Calculated properties

When Ga3Rh2Ni (P4/mmm) is calculated with PET-OMat-S (machine-learned potential), the shear modulus (Hill average) is 40.62 GPa, the Young's modulus (Hill average) is 112.5 GPa, the elastic constant C11 is 197.5 GPa, the elastic constant C12 is 129.8 GPa, the elastic constant C13 is 155.2 GPa and the elastic constant C33 is 185.1 GPa.

When HgSbAs (R3m) is calculated with PET-OMat-S (machine-learned potential) (remark: doubtful: it relaxed to a cell whose proportions differ from the given one's by over 8%), the shear modulus (Hill average) is 9.05 GPa, the Young's modulus (Hill average) is 22.52 GPa, the elastic constant C11 is 48.24 GPa, the elastic constant C12 is 16.02 GPa, the elastic constant C13 is 8.71 GPa and the elastic constant C33 is 10.19 GPa.

We ran SevenNet-l3i5 (machine-learned potential) on CaCrOS (Cmc21) (remark: doubtful: it relaxed to a cell whose proportions differ from the given one's by over 8%) and found that its shear modulus (Hill average) is 14.73 GPa, its Young's modulus (Hill average) is 39.95 GPa, its Poisson's ratio (Hill average) is 0.356, its longitudinal speed of sound in a polycrystal is 4.669 km/s, its transverse speed of sound in a polycrystal is 2.207 km/s and its elastic Debye temperature is 276.0 K.

We ran PET-MAD-S 1.6+D3(BJ) (machine-learned potential) on LiCd2InSe4 (I-42m) and found that its shear modulus (Hill average) is 15.00 GPa, its Young's modulus (Hill average) is 40.20 GPa, its elastic constant C11 is 52.51 GPa, its elastic constant C12 is 34.21 GPa, its elastic constant C13 is 37.06 GPa and its elastic constant C33 is 54.79 GPa.

When Pt3Ba (R-3m) is calculated with HSE06, the shear modulus (Hill average) is 34.76 GPa, the Young's modulus (Hill average) is 92.19 GPa, the elastic constant C11 is 287.9 GPa, the elastic constant C12 is 75.78 GPa, the elastic constant C13 is 4.61 GPa and the elastic constant C33 is 133.2 GPa.

We ran PET-OMat-S (machine-learned potential) on Ga3SbTe2 (P-3m1) and found that its shear modulus (Hill average) is 14.60 GPa, its Young's modulus (Hill average) is 39.87 GPa, its elastic constant C11 is 65.59 GPa, its elastic constant C12 is 38.06 GPa, its elastic constant C13 is 42.18 GPa and its elastic constant C33 is 68.42 GPa.

We ran SevenNet-0 (machine-learned potential) on NiVSi (C2/m) (remark: doubtful: it relaxed to a cell whose proportions differ from the given one's by over 8%) and found that its shear modulus (Hill average) is 44.92 GPa, its Young's modulus (Hill average) is 123.0 GPa, its Poisson's ratio (Hill average) is 0.369, its longitudinal speed of sound in a polycrystal is 5.885 km/s, its transverse speed of sound in a polycrystal is 2.680 km/s and its elastic Debye temperature is 390.8 K.

When AgIn2SbTe2 (I-4m2) is calculated with PET-OMAD-S (machine-learned potential), the shear modulus (Hill average) is 16.50 GPa, the Young's modulus (Hill average) is 43.31 GPa, the elastic constant C11 is 64.75 GPa, the elastic constant C12 is 19.18 GPa, the elastic constant C13 is 31.49 GPa and the elastic constant C33 is 52.82 GPa.

We ran PBEsol on AuLu3O6 (P-1) and found that its shear modulus (Hill average) is 71.82 GPa, its Young's modulus (Hill average) is 188.1 GPa, its Poisson's ratio (Hill average) is 0.309, its longitudinal speed of sound in a polycrystal is 4.933 km/s and its transverse speed of sound in a polycrystal is 2.592 km/s.

We ran PET-OMAD-S (machine-learned potential) on Pb2W6GeP3 (Cmm2) and found that its shear modulus (Hill average) is 86.39 GPa, its Young's modulus (Hill average) is 213.1 GPa, its highest zone-centre vibration of the computed cell is 367.7 cm⁻¹, its energy of mixing from W2GeP and W2PbP in the P4mm structure is 58.27 meV/atom, its Poisson's ratio (Hill average) is 0.233 and its longitudinal speed of sound in a polycrystal is 4.221 km/s.

We ran PBEsol on HgMg4Se4Te (Imm2) and found that its shear modulus (Hill average) is 13.78 GPa, its Young's modulus (Hill average) is 37.53 GPa, its Poisson's ratio (Hill average) is 0.362, its longitudinal speed of sound in a polycrystal is 3.807 km/s and its transverse speed of sound in a polycrystal is 1.770 km/s.

When Nb4W5 (C2/m) is calculated with MACE-MPA-0 (machine-learned potential), the shear modulus (Hill average) is 94.33 GPa, the Young's modulus (Hill average) is 254.2 GPa, the Poisson's ratio (Hill average) is 0.348, the longitudinal speed of sound in a polycrystal is 5.354 km/s, the transverse speed of sound in a polycrystal is 2.587 km/s and the elastic Debye temperature is 337.4 K.

We ran MACE-MPA-0 (machine-learned potential) on NbSc3O (Pm-3m) and found that its shear modulus (Hill average) is 38.76 GPa, its Young's modulus (Hill average) is 103.0 GPa, its elastic constant C11 is 127.6 GPa, its elastic constant C12 is 87.23 GPa, its elastic constant C44 is 59.86 GPa and its Poisson's ratio (Hill average) is 0.329.

We ran PET-OMAD-S (machine-learned potential) on Al3GaP3As (Pmm2) and found that its shear modulus (Hill average) is 41.21 GPa, its Young's modulus (Hill average) is 105.0 GPa, its Poisson's ratio (Hill average) is 0.275, its Vickers hardness (empirical estimate) is 6.222 GPa, its longitudinal speed of sound in a polycrystal is 6.484 km/s and its transverse speed of sound in a polycrystal is 3.614 km/s.

When AlBiS3 (P21/m) is calculated with PET-OMAD-S (machine-learned potential), the shear modulus (Hill average) is 17.41 GPa, the Young's modulus (Hill average) is 45.47 GPa, the Poisson's ratio (Hill average) is 0.306, the longitudinal speed of sound in a polycrystal is 3.596 km/s, the transverse speed of sound in a polycrystal is 1.902 km/s and the elastic Debye temperature is 222.8 K.

When GaNi2Cd (P4/mmm) is calculated with SevenNet-l3i5 (machine-learned potential), the shear modulus (Hill average) is 34.75 GPa, the Young's modulus (Hill average) is 95.88 GPa, the elastic constant C11 is 166.9 GPa, the elastic constant C12 is 115.8 GPa, the elastic constant C13 is 115.7 GPa and the elastic constant C33 is 165.8 GPa.

When ZrO2 (monoclinic, P21/c) at ambient pressure is measured, the shear modulus is 96 GPa (polycrystal, 298 K). When ZrO2 (tetragonal, P42/nmc) at ambient pressure is measured, the Young's modulus is 200 GPa (ceramic). When t-ZrO2 (at 10 gigapascals) is calculated with r2SCAN, the shear modulus (Hill average) is 102.6 GPa, the Young's modulus (Hill average) is 269.7 GPa, the elastic constant C11 is 441.6 GPa, the elastic constant C12 is 266.3 GPa and the elastic constant C13 is 100.4 GPa.

We ran PET-OMAD-S (machine-learned potential) on PbSnSeTe (R3m) and found that its shear modulus (Hill average) is 16.86 GPa, its Young's modulus (Hill average) is 44.98 GPa, its elastic constant C11 is 70.44 GPa, its elastic constant C12 is 21.12 GPa, its elastic constant C13 is 42.99 GPa and its elastic constant C33 is 51.37 GPa.

When AuGeAs (R3m) is calculated with PBEsol, the shear modulus (Hill average) is 26.99 GPa, the Young's modulus (Hill average) is 70.82 GPa, the elastic constant C11 is 86.44 GPa, the elastic constant C12 is 21.77 GPa and the elastic constant C13 is 36.15 GPa.

We ran MACE-MPA-0 (machine-learned potential) on CrGe4 (Im-3m) and found that its shear modulus (Hill average) is 50.59 GPa, its Young's modulus (Hill average) is 126.0 GPa, its elastic constant C11 is 134.9 GPa, its elastic constant C12 is 56.23 GPa, its elastic constant C44 is 59.86 GPa and its Poisson's ratio (Hill average) is 0.245.

We ran PBE0 on Al4Se5S (P1) and found that its shear modulus (Hill average) is 22.94 GPa, its Young's modulus (Hill average) is 55.49 GPa, its highest zone-centre vibration of the computed cell is 432.7 cm⁻¹, its energy of mixing from Al2Se3 and Al2S3 in the Cc structure is 5.786 meV/atom, its Poisson's ratio (Hill average) is 0.210 and its longitudinal speed of sound in a polycrystal is 4.167 km/s.

We ran PBEsol on In4CdAs4Se (R3m) and found that its shear modulus (Hill average) is 23.71 GPa, its Young's modulus (Hill average) is 62.12 GPa, its elastic constant C11 is 91.84 GPa, its elastic constant C12 is 38.99 GPa, its elastic constant C13 is 32.85 GPa and its elastic constant C33 is 97.95 GPa.

When RhCaN (P4/mmm) is calculated with PET-MAD-S 1.6 (machine-learned potential), the shear modulus (Hill average) is 40.97 GPa, the Young's modulus (Hill average) is 108.9 GPa, the elastic constant C11 is 84.26 GPa, the elastic constant C12 is 73.44 GPa, the elastic constant C13 is 68.40 GPa and the elastic constant C33 is 617.6 GPa.

When AgNi5 (Pmmm) is calculated with EAM (force field), the shear modulus (Hill average) is 50.24 GPa, the Young's modulus (Hill average) is 133.5 GPa, the Poisson's ratio (Hill average) is 0.329, the longitudinal speed of sound in a polycrystal is 4.667 km/s, the transverse speed of sound in a polycrystal is 2.357 km/s and the elastic Debye temperature is 341.0 K.